- Ge2NiPd2Pt (space group P-4m2, no. 115): DFT-PBEsol electronic DOS in a window of about ±0.2 eV centered on the Fermi energy 0.199 states/eV per atom, VRH shear modulus G 45.75 GPa, Young's modulus (Voigt–Reuss–Hill average) 126.8 GPa, elastic tensor component C11 223.8 GPa, elastic tensor component C12 166.1 GPa, elastic tensor component C13 142.7 GPa
- trinickel silicide (Ni3Si) (space group I4/mmm, no. 139): r2SCAN+rVV10 electronic DOS in a window of about ±0.2 eV centered on the Fermi energy 0.593 states/eV per atom, mean carrier speed at the Fermi energy 3.865 10⁵ m/s
- CuNbRu (space group P6_3/mmc, no. 194), on the lattice of NbRuIr: hybrid DFT (HSE06) electronic DOS in a window of about ±0.2 eV centered on the Fermi energy 0.561 states/eV per atom
- La4N3 (space group Pm-3m, no. 221): LAK electronic DOS in a window of about ±0.2 eV centered on the Fermi energy 0.307 states/eV per atom
- Al5N2Sb3 (space group Imm2): DFT-PBEsol electronic DOS in a window of about ±0.2 eV centered on the Fermi energy 0.255 states/eV per atom
- zirconium ditelluride (ZrTe2) (space group R-3m, no. 166): DFT (LDA) electronic DOS in a window of about ±0.2 eV centered on the Fermi energy 0.318 states/eV per atom
- FeRh2Ta (space group P4/mmm, no. 123): DFT (LDA) electronic DOS in a window of about ±0.2 eV centered on the Fermi energy 0.875 states/eV per atom, mean carrier speed at the Fermi energy 3.692 10⁵ m/s, DOS spin polarization near E_F -17.31 %, maximum spin magnetic moment on a single atom 1.412 μ_B
- LaSi3Zn4 (space group P4/mmm, no. 123): mBEEF electronic DOS in a window of about ±0.2 eV centered on the Fermi energy 0.198 states/eV per atom
- TiTaNbAl (space group F-43m): SOGGA electronic DOS in a window of about ±0.2 eV centered on the Fermi energy 0.863 states/eV per atom, mean carrier speed at the Fermi energy 3.038 10⁵ m/s, VRH shear modulus G 51.65 GPa, Young's modulus (Voigt–Reuss–Hill average) 140.3 GPa, elastic tensor component C11 206.3 GPa, elastic tensor component C12 143.7 GPa
- As2BaHf (space group P6_3/mmc, no. 194): hybrid DFT (HSE06) electronic DOS in a window of about ±0.2 eV centered on the Fermi energy 0.108 states/eV per atom, VRH shear modulus G 42.27 GPa, Young's modulus (Voigt–Reuss–Hill average) 105.2 GPa, elastic tensor component C11 109.9 GPa, elastic tensor component C12 41.44 GPa, elastic tensor component C13 45.26 GPa
- YZr2Au (space group P4mm): DFT (LDA) electronic DOS in a window of about ±0.2 eV centered on the Fermi energy 0.992 states/eV per atom, mean carrier speed at the Fermi energy 2.751 10⁵ m/s
- ScCoRhSi2 (space group I-4m2): r2SCAN-L electronic DOS in a window of about ±0.2 eV centered on the Fermi energy 0.474 states/eV per atom